Calculated properties

- the reaction HCOOH* → HCOO* + H* on Rh(211) precovered with 1.7 (EtCp) per nm², 1.78 nm² cell: rev-vdW-DF2 (remark: this method missed its lab check on clean surfaces' barriers; any barrier to entering the layer is left out) energy of the transition state relative to the gas-phase reactant -0.75 eV